Computed values

Within LAK on r2SCAN geometries, an O atom (bonded to 2 In and 1 Ga; 3.03 Å from the defect) at an O vacancy (charge +2; the missing O was bonded to 3 In; nearest metals In at 2.3 Å, In at 2.5 Å, In at 2.7 Å, Ga at 3.2 Å and Ga at 3.6 Å) in low-density non-crystalline InGaZnO4 (mass density 4.75 g/cm³) (remark: such values missed their lab check; a learned potential made the glass) is found to have a ¹⁷O quadrupole coupling C_Q (eQV_zz/h) of 5.37 MHz.